{"compound": "Co4 Ni1 Pt5", "space_group": "P4/mmm", "system": "(110) surface, 7.5 Å thick layer", "method": "GAM", "calculated band gap [eV]": 0.0}
{"compound": "V7W6", "space_group": "R-3m", "system": "(10-11) surface, 8.4 Å film", "method": "PBEsol", "calculated band gap [eV]": 0.0}
{"compound": "In2 Ir1 O6", "space_group": "Pnnm", "system": "(100) surface, 10.0 Å thick layer", "method": "HISS+SOC", "calculated band gap [eV]": 0.0}
{"compound": "Ag3 Au1 Sc2", "space_group": "P4mm", "method": "HSE06", "calculated band gap [eV]": 0.0}
{"compound": "Pd12 W1", "space_group": "Im-3", "system": "(001) surface, 3.7 Å thick layer", "method": "HSEsol", "calculated band gap [eV]": 0.0}
{"compound": "La2Sc2Ge2N", "space_group": "I4/mmm", "method": "r2SCAN+SOC", "calculated band gap [eV]": 0.0}
{"compound": "C4 Si1 Ta1 Zr2", "space_group": "P3m1", "system": "(11-20) surface, 6.8 Å thick layer", "method": "r2SCAN", "calculated band gap [eV]": 0.2}
{"compound": "C1 Sn1 Y2", "space_group": "R-3m", "system": "(11-20) surface, 5.4 Å thick layer", "method": "HSE06", "calculated band gap [eV]": 0.0}
{"compound": "Ni4 Zn1", "space_group": "R-3m", "system": "(10-11) surface, 4.3 Å thick layer", "method": "HSE06", "calculated band gap [eV]": 0.0}
{"compound": "Ru2 Ta1 Ti3", "space_group": "P4/mmm", "system": "(110) surface, 8.6 Å thick layer", "method": "HSE06", "calculated band gap [eV]": 0.0}
{"compound": "Pt1 Sc2 Sn1", "space_group": "P2_1/m", "system": "(010) surface, 4.4 Å thick layer", "method": "HSE06", "calculated band gap [eV]": 0.2}
{"compound": "Fe4 Ni1 Pt1", "space_group": "P2/m", "method": "mBEEF", "calculated band gap [eV]": 0.0}
{"compound": "MnCoSn4", "space_group": "I422", "system": "(100) surface, 6.4 Å film", "method": "HSE06", "calculated band gap [eV]": 0.0}
{"compound": "Cd1 O1", "system": "(101)-oriented slab, thickness ~10 Å, Hg replacing the outermost Cd atoms", "method": "HISS", "calculated band gap [eV]": 2.9}
{"compound": "KAuCdS2", "space_group": "P2/c", "system": "(010) surface, 21.4 Å film", "method": "HSE06", "calculated band gap [eV]": 3.0}
{"compound": "Cu4 Ge2 Mn3", "space_group": "P-62m", "system": "(10-10) surface, 17.9 Å thick layer", "method": "HSE06", "calculated band gap [eV]": 0.0}
{"compound": "Ag1 Ir2 Mg6", "space_group": "P-3m1", "system": "(11-20) surface, 4.5 Å thick layer", "method": "HISS", "calculated band gap [eV]": 0.0}
{"compound": "Cd4 S1 Te4 Zn1", "space_group": "R3m", "system": "(11-20) surface, 4.4 Å thick layer", "method": "PBEsol", "calculated band gap [eV]": 2.0}
{"compound": "perovskite SmRhO3", "method": "sX-LDA", "calculated band gap [eV]": 2.6}
{"compound": "Cs2 Te3", "space_group": "Immm", "system": "(100) surface, 8.8 Å thick layer", "method": "HSEsol", "calculated band gap [eV]": 1.2}
{"compound": "Cs2InCl5", "space_group": "I4mm", "method": "HSE06", "calculated band gap [eV]": 5.0}
{"compound": "Au2 Cu1 Pd2", "space_group": "C2/m", "system": "(110) surface, 10.6 Å thick layer", "method": "HSE06", "calculated band gap [eV]": 0.0}
{"compound": "wurtzite-stannite Cu2CdGeSe4", "system": "(010) surface, 13.7 Å thick layer", "method": "PBEsol", "remark": "doubtful: the gap is so narrow that the bands may be crossed or inverted", "calculated band gap [eV]": 0.1, "experiment": "bulk Cu2CdGeSe4 (wurtz-stannite, Pmn21): band gap 1.2 eV (300 K, direct)"}
{"compound": "Mg2Cd3S4Se", "space_group": "R3m", "system": "(11-20) surface, 6.2 Å film", "method": "HSE12s", "calculated band gap [eV]": 3.1}
{"compound": "Cu2 Hf1 In1", "system": "(110)-oriented slab, thickness ~9 Å, Ni replacing the outermost Cu atoms", "method": "HSE06", "calculated band gap [eV]": 0.0}
{"compound": "Al2 Ga1 P1 Sb2", "space_group": "Cm", "system": "(010) surface, 8.4 Å thick layer", "method": "HSEsol", "calculated band gap [eV]": 1.5}
{"compound": "TiPtSi2", "space_group": "Pmn21", "system": "(010) surface, 16.7 Å film", "method": "PBEsol", "calculated band gap [eV]": 0.0}
{"compound": "Rh1 Sc1 Si3", "space_group": "Cmmm", "system": "(100) surface, 7.8 Å thick layer", "method": "r2SCAN+rVV10", "calculated band gap [eV]": 0.0}
{"compound": "AgCuTeO", "space_group": "P4/nmm", "system": "(100) surface, 7.5 Å film", "method": "r2SCAN", "calculated band gap [eV]": 0.0}
{"compound": "Ta4 W5", "space_group": "P-3m1", "system": "(10-10) surface, 7.8 Å thick layer", "method": "r2SCAN", "calculated band gap [eV]": 0.0}
{"compound": "Pt3 S2 Se2 Te2", "space_group": "C2/m", "method": "HSE06", "calculated band gap [eV]": 0.0}
{"compound": "Br4 Cl2 Cs2 La1 Na1", "space_group": "I4/mmm", "method": "HSE06@PBE", "calculated band gap [eV]": 5.8}